DFT results

When a tetragonal LaCoNiAs$_2$(100) slab [#129] (non-spin-polarized) is calculated with DFT (r2SCAN), the surface energy γ is 1.10 J m-2.